Calculated properties

Q: What does transition-state theory on ωB97M-V//r2SCAN+rVV10 give for the reaction O-H* + HfCl4 → O-HfCl3* + HCl on amorphous SiO2 with 4.1×10¹⁴ OH/cm² (lateral cell area 1.45 nm², under 10 Pa of gas) (remark: r2SCAN+rVV10 missed its lab check on sticking probabilities; one patch of a glass that a learned potential made; the slab has a lower form)?
A: The E_a(from adsorbed state, 250 °C) in the Arrhenius rate law is 0.60 eV, the log10 of the rate constant from the adsorbed state in s⁻¹ at 250 °C is 6.8, the decadic logarithm of the reverse reaction rate constant, k in s⁻¹, at 250 °C is 8.7 and the log10 of the reaction probability per impingement at T = 250 °C is 0.0.